At the r²SCAN on HSE06 geometries level, a carbon interstitial (C_i) in monoclinic hafnium oxide (charge +1, spin 1/2, about C1 symmetry, nucleus: Hf with 7 O at 2.03 to 2.22 Å, 3.0 Å from the atom with the most spin) (remark: the isotropic part lacks core polarization) shows an isotropic ¹⁷⁷Hf hyperfine coupling a of 33.9 MHz and an axial ¹⁷⁷Hf hyperfine coupling b (A∥ = a + 2b) of 1.91 MHz.